orthorhombic YNi4Ge2 [Pnma] | r²SCAN | shear modulus: 42 GPa | Young's modulus: 114 GPa